formula & space group & system & theory & remark & result \\
\hline
Sm$_2$Mo$_2$C$_3$ & C2/m, No. 12 & - & DFT (PBEsol) & - & heat of formation -0.2 eV atom⁻¹ \\
Cd4Hg2SSe5 & R3 & neutral F interstitial, 24-atom cell & r2SCAN meta-GGA & - & calculated largest energy gap near the Fermi level 0.628 eV; calculated HOMO-LUMO energy gap ΔE$_{HL}$ 0.000 eV \\
Zn$_2$SnSiAs$_4$ & I-4, No. 82 & - & r2SCAN meta-GGA & - & calculated largest energy gap near the Fermi level 0.979 eV; calculated HOMO-LUMO energy gap ΔE$_{HL}$ 0.979 eV \\
RuPdSi4 & R-3m & neutral Ru-on-Pd antisite, 24-atom cell, from the pure elements & OFR2 & doubtful: it includes the strain energy of another functional's geometry & defect formation enthalpy ΔH$_f$ 0.1 eV \\